| Formula | Symmetry | expt. | Theory | Result |
|---|---|---|---|---|
| Zn2V2O7 | Fd-3m | - | HSE06 hybrid DFT | theoretical least direct gap 2.79 eV |
| calcium palladium phosphide Ca₃PdP₂ | Pnma, no. 62 | - | r2SCAN meta-GGA | theoretical least direct gap 0.40 eV |
| calcium platinum oxide Ca₂PtO₄ | Cmmm, no. 65 | - | HSE06 hybrid DFT | theoretical least direct gap 3.48 eV; density 5.60 g/cm³; energy above competing phases -17 meV/atom |
| NpO2F2 | R-3m | - | r2SCAN+rVV10 | theoretical least direct gap 0.91 eV |
| Sr₂O₂F₂ | C2/m, no. 12 | - | HSE06 hybrid DFT | theoretical least direct gap 5.34 eV |
| In₄As₃P | Pmm2, no. 25 | - | HSE06 hybrid DFT | theoretical least direct gap 0.64 eV |
| yttrium niobium oxide Y₅Nb₂O₁₂ | C2/m, no. 12 | - | HSE06 hybrid DFT | theoretical least direct gap 1.70 eV |
| monoclinic lithium stannate | C2/c, no. 15 | density = 4.98 g/cm³ (β, single crystal, X-ray density, X-ray diffraction) | HSE06 hybrid DFT | theoretical least direct gap 5.32 eV; theoretical band gap with spin-orbit coupling 5.19 eV; density 5.04 g/cm³; energy above competing phases -39 meV/atom |